Within r²SCAN+rVV10, a C atom (bonded to H and 2 C; one of 2 alike) of intact adsorbed Mo(C6H6)2 on bare Ru(0001) (coverage 0.99 per nm²) (remark: partly dissociated, with a bond stretched by over 18%; at best metastable, as a reacted form is lower) is found to have a carbon–hydrogen bond length of 1.09 Å, a minimum bond distance r_min(C–C) of 1.40 Å, a length of the longest carbon–carbon bond of 1.45 Å and a height above the topmost non-hydrogen atom of the adsorbate-free surface of 2.8 Å. A C atom (in C4H8O; bonded to H, O and C, and to O of the surface) of reacted butanal (inserted into a surface Si-O bond) on dehydrated a-SiO2 (strained, exposed Si sites, 1.4 free OH nm⁻²) (coverage = 0.69/nm2) was studied in r²SCAN+rVV10 (remark: one small patch, and a learned potential made the glass; the surface is metastable, as it has a lower form; other products may be lower), where its carbon–hydrogen bond length equals 1.10 Å, its carbon–oxygen bond length equals 1.43 Å, its C–C bond length equals 1.51 Å, its C–O bond length to the surface equals 1.41 Å and its height above the topmost non-hydrogen atom of the adsorbate-free surface equals -0.5 Å. Within r²SCAN+rVV10, a C atom (in C7H6O; bonded to H, O and C, and to Si of the surface) of reacted benzaldehyde (inserted into a surface Si-Si bond) on (2×1)-reconstructed Si(100) surface with one Si–OH and one Si–H per dimer, all Si–OH on the same side of the row (coverage = 0.85/nm2) (remark: other products may be lower) is found to have a carbon–hydrogen bond length of 1.10 Å, a carbon–oxygen bond length of 1.42 Å, a C–C bond length of 1.50 Å, a C–Si bond length to the surface of 1.94 Å and a height above the topmost non-hydrogen atom of the adsorbate-free surface of 0.0 Å. A C atom (in C2H6Al; bonded to 3 H and Al; C-Al 1.99 Å) of the adsorbed product of the step O-SiMe3* + Al2Me6 → O-Al2Me5* + SiMe4 (earlier: SiMe3(NMe2) binds at O-H and loses NMe2 as HNMe2) on hydroxyl-terminated α-Al2O3(0001) at a bridging OH coverage of 15.3 nm⁻² (coverage = 0.73/nm2) was studied in r²SCAN+rVV10 (remark: the product may have lower forms), where its carbon–hydrogen bond length equals 1.10 Å and its height above the topmost non-hydrogen atom of the adsorbate-free surface equals 2.7 Å. A C atom (in C6H16HfN2; bonded to 3 H and C; one of 2 alike) of the adsorbed product of the step O-H* + O-Hf(NEtMe)3* → (O)2Hf(NEtMe)2* + HNEtMe (earlier: Hf(NEtMe)4 binds at O-H and loses NEtMe as HNEtMe) on hydroxylated monoclinic HfO2(001) surface (7.6 bridging OH/nm²) (coverage = 0.95/nm2) was studied in r²SCAN+rVV10 (remark: the product may have lower forms), where its carbon–hydrogen bond length equals 1.09 Å, its C–C bond length equals 1.53 Å and its height above the topmost non-hydrogen atom of the adsorbate-free surface equals 2.7 Å. Within r²SCAN+rVV10, a C atom (bonded to 2 H, C and Al; C-C 1.53 Å, C-Al 1.96 Å) of intact adsorbed AlEt3 on bare amorphous InGaZnO4 substrate (coverage = 0.86/nm2) (remark: one small patch, and a learned potential made the glass; at best metastable, as a reacted form is lower) is found to have a carbon–hydrogen bond length of 1.10 Å and a height above the topmost non-hydrogen atom of the adsorbate-free surface of 0.4 Å. Within r²SCAN+rVV10, a C atom (in C2H6Ga; bonded to 3 H and Ga; one of 2 alike) of reacted GaMe3 (split into C2H6Ga (on O) and CH3 (on Mo)) on O-covered Mo(110) (0.50 ML, threefold sites, 2×1) (coverage = 0.89/nm2) (remark: other products may be lower) is found to have a carbon–hydrogen bond length of 1.09 Å, a carbon–gallium bond length of 1.95 Å and a height above the topmost non-hydrogen atom of the adsorbate-free surface of 2.3 Å.